{"formula": "α-cristobalite SiO2(101) surface with 4.9 single silanol groups per nm²", "case": "band of the C-H stretch of CH3 bonded to N (mixed with the antisymmetric C-H stretch of CH3 bonded to N; the higher in wavenumber of 2 such; one mode per cell) at the reacting site after the step La-O-H* + Hf(NMe2)4 → La-O-Hf(NMe2)3* + HNMe2 (earlier: LaCp3 binds at O-H and loses Cp as CpH, then H2O replaces the grafted group's Cp with OH, releasing CpH (twice)), 1.6 nm² per periodic cell", "xc": "DFT (PBEsol)", "remark": "not checked against measurements; another conformer than in r2SCAN+rVV10; other bonds also changed, which the equation doesn't show; the product may have lower forms; rough, from few k-points", "infrared intensity (per cell, summed over both in-plane directions) [km/mol]": 33}
{"formula": "amorphous InGaZnO4 slab bearing 6.9 OH per square nanometer of surface", "case": "band of the Ga-O stretch of O bonded to Ga and Mo (mixed with the Mo-O stretch of O bonded to Ga and Mo; the higher in wavenumber of 2 such; one mode per cell) at the reacting site after the step O-H* + O-MoO2Cl* → (O)2MoO2* + HCl (earlier: MoO2Cl2 binds at O-H and loses Cl as HCl), 1.2 nm² per periodic cell", "xc": "DFT (PBEsol)", "remark": "not checked against measurements; one small patch, and a learned potential made the glass; the product may have lower forms", "infrared intensity (per cell, field normal to the surface) [km/mol]": 4.4}
{"formula": "β-Si3N4(10-10) with NH2 and NH coverages of 4.5 and 4.5 nm⁻²", "case": "band of the scissor of NH2 bonded to Hf and Si (mixed with the scissor of NH2 bonded to Si; one mode per cell) at the reacting site after the step N-H* + Hf(NMe2)4 → N-Hf(NMe2)3* + HNMe2, 1.3 nm² per periodic cell", "xc": "DFT (PBEsol)", "remark": "not checked against measurements; the product may have lower forms", "infrared intensity (per cell, field normal to the surface) [km/mol]": 0.9}
{"formula": "Si(100)-(2×1), with one H on each dimer atom", "case": "band of the bend of SiH bonded to three Si (8 modes per cell) at the reacting site after the step Si-H* + Ru(EtCp)(dmpd) → Si-Ru(EtCp)* + Hdmpd (dmpd = 2,4-dimethylpentadienyl), 1.2 nm² cell", "xc": "r2SCAN+rVV10", "remark": "not checked against measurements; the product may have lower forms", "infrared intensity (per cell, field normal to the surface) [km/mol]": 0.6}